First-principles data

Q: What does MACE-MPA-0 (machine-learned potential) give for Si2GeSn in Cm (-2.4% uniaxial strain along [100])?
A: The volume is 24.3 Å³ per atom.

Task: estimate the LDA result for Y3BiO4Se2 in Amm2 ((010)-plane biaxial strain: +1%).
Answer: volume 17.2 Å³ per atom

Q: What does MACE-MPA-0+D3(BJ) (machine-learned potential) give for BAl5N6 in R32?
A: The volume is 9.5 Å³ per atom.

Task: estimate the GFN1-xTB (tight binding) result for CoNiSi4 in P4/mmm (under 3 GPa).
Answer: volume 13.8 Å³ per atom